Simulation summary

Compound, Space group, System, Functional, Remark, ΔE_sub [eV]
hexagonal-diamond Ge, -, "B_Ge defect, 1/48 substitution", r2SCAN+rVV10, doubtful, 0.69
Mg2Cd3S3Te2, Cm, "Bi_S defect (site 2 of 3), 1/9 substitution", TM, doubtful: it includes the strain energy of another functional's geometry, 2.71
ZrS3, P21/m, "Li_S defect (site 1 of 3), 1/24 substitution", rVV10, -, -0.69
Ta2AuAl, Immm, "Li_Au defect, 1/9 substitution", SevenNet-l3i5 (machine-learned potential), -, 1.48
filled beta-Mn-type Mo3Ni2N, -, "O_N defect, 1/4 substitution", GGA-PBEsol, -, -0.64
TaTi2O6, P42/mnm, "F substituting for O (site 1 of 2), 1 in 24", GGA-PBEsol, -, 0.27
CsCaHF2, P4/mmm, "Sr substituting for Cs, 1 in 8", r2SCAN meta-GGA, -, 1.88
Zr4AuC2As, P-6m2, "Hf substituting for Zr (site 2 of 2), 1 in 16", r2SCAN+SOC, doubtful: it includes the strain energy of another functional's geometry, 0.03
Cs2NaWF6, Fm-3m, "Rb_Cs defect, 1/6 substitution", r2SCAN meta-GGA, -, -0.01
Zn3V2O8, Cmce, "Fe substituting for Zn (site 1 of 2), 1 in 6", r2SCAN meta-GGA, -, 0.45
anorpiment (As2S3), P-1, "Cd_As defect (site 1 of 4), 1/16 substitution", HSE06+D3(BJ), doubtful: it includes the strain energy of another functional's geometry, 1.13
Mn3Co, Pm-3m, "Ru_Co defect, 1/8 substitution", r2SCAN meta-GGA, doubtful: it includes the strain energy of another functional's geometry, 0.24
In3AsSSe2, Pmn21, "Ge_As defect, 1/4 substitution", SCAN+rVV10, doubtful: it includes the strain energy of another functional's geometry, 1.22
BaCu4As2, R-3m, "Sn_As defect, 1/8 substitution", r2SCAN meta-GGA, -, 0.97
BaMg2AgGe, I4mm, "Sn_Ge defect, 1/5 substitution", PET-OMat-S (machine-learned potential), -, 0.04
Zr3Au3Cu2, P-62m, "Hf_Zr defect, 1/9 substitution", r2SCAN+SOC, doubtful: it includes the strain energy of another functional's geometry, 0.09
CoNi7Ge4, Pm, "Cu substituting for Ni (site 2 of 7), 1 in 14", HSE06 hybrid DFT, -, 0.73
Ba2ScAsO6, Fm-3m, "P_As defect, 1/4 substitution", HSE06 hybrid DFT, doubtful: it includes the strain energy of another functional's geometry, -1.71
B3 BeTe, -, "Cl_Te defect, 1/27 substitution", HSE06 hybrid DFT, doubtful: it includes the strain energy of another functional's geometry, 1.72
BaCaPb, Pnma, "Sn_Pb defect, 1/8 substitution", vdW-DF2, doubtful: it includes the strain energy of another functional's geometry, -0.20
Ba3Cu4Sb4, P-1, "Ni_Cu defect (3-fold site), 1/12 substitution", r2SCAN meta-GGA, -, 0.05
InSb-I, -, "Au_In defect, 1/16 substitution", mBEEF, doubtful: it includes the strain energy of another functional's geometry, 0.84
rock-salt NbC, Fm-3m, "Fe substituting for Nb, 1 in 27", r2SCAN meta-GGA, doubtful, 2.92
Sc7Te, Cmcm, "I_Te defect, 1/4 substitution", HSE06 hybrid DFT, doubtful: it includes the strain energy of another functional's geometry, 1.27